rock-salt LiCl (No. 225), temperature: 900, bands: hse06, doping: 21 by Boltzmann transport with scattering in proportion to the density of states (r2SCAN's bands fitted to HSE06's, with spin-orbit coupling) => S (n-type, 10²¹ cm⁻³, 900 K, 1/τ ∝ DOS) -29 μV K⁻¹, S (p-type, 10²¹ cm⁻³, 900 K, 1/τ ∝ DOS) 247 μV K⁻¹